DFT results

Within DFT-r2SCAN, an O vacancy with extra NH, near the a-SiO2/a-InGaZnO4 interface (within non-crystalline InGaZnO4, 6.4 Å from interface no. 1) (remark: one site in one model; not checked against measurements) is found to have a binding energy (positive if bound) relative to a free NH radical (charge +1 before and after) of 3.65 eV and a binding energy (positive if bound) relative to a free NH radical (charge 0 before and after) of 4.75 eV.